Simulation summary

* Cu(P(CH3)3)(acac) adsorbed on Al-terminated θ-CuAl2(001) precovered with 1.6 acac per nm², 1.83 nm² cell, acac: acetylacetonate: rev-vdW-DF2 (remark: the surface itself rearranges; an adsorbed state may be short-lived; it may split as it lands) Cu-P bond length within the adsorbate 2.28 Å, longest C-P bond length within the adsorbate 1.84 Å